{"compound": "Ba₃SeTe₂", "space_group": "P3̄m1", "method": "LDA", "volume [Å³ per atom]": 38.2}
{"compound": "Hf4CoAg", "space_group": "P4/mmm", "method": "GGA-PBEsol", "volume [Å³ per atom]": 18.5}
{"compound": "ZnGeSbAs", "space_group": "I2₁2₁2₁", "method": "r²SCAN", "volume [Å³ per atom]": 25.3}
{"compound": "Ac₂S₂Te", "space_group": "P3̄m1", "method": "HSE", "volume [Å³ per atom]": 33.2}
{"compound": "La₄H₁₁F", "space_group": "Cm", "method": "HSE", "volume [Å³ per atom]": 12.3}
{"compound": "Ru3CuAl2", "space_group": "P-3m1", "method": "r²SCAN", "volume [Å³ per atom]": 13.1}
{"compound": "Zn₂GeSi₂O₈", "space_group": "C2/m", "method": "r²SCAN", "volume [Å³ per atom]": 10.8}
{"compound": "Ta₂Sr₅Sb₂O₁₅", "space_group": "P3m1", "method": "r²SCAN", "volume [Å³ per atom]": 13.4}
{"compound": "NbHfN", "space_group": "P4/nmm", "method": "MACE-MPA-0 (machine-learned potential)", "volume [Å³ per atom]": 13.9}
{"compound": "AlTi₂", "space_group": "Pnma", "method": "PET-OMat-S (machine-learned potential)", "volume [Å³ per atom]": 16.7}
{"compound": "GaIrSrBa", "space_group": "R3m", "method": "GGA-PBEsol", "volume [Å³ per atom]": 33.5}
{"compound": "YScPd2", "space_group": "P4/mmm", "method": "r²SCAN", "volume [Å³ per atom]": 19.6}